{"formula": "amorphous SiO2 with surface densities of 2.1 OSi(CH3)3 and 2.1 OH per nm²", "case": "C atom (in C7H6O; bonded to H, O and C, and to C of the surface) of reacted benzaldehyde (turned into C8H9O (with CH3 from the slab, on Si)), adsorption density 0.69 nm⁻²", "xc": "r2SCAN+rVV10", "remark": "one small patch, and a learned potential made the glass; the surface is metastable, as it has a lower form; other products may be lower", "r(C-H) [Å]": 1.10, "r(C-O) [Å]": 1.43, "C-C bond distance [Å]": 1.51, "adsorbate–surface C–C bond length [Å]": 1.52, "vertical offset Δz from the highest non-H atom of the pre-adsorption surface [Å]": 0.2}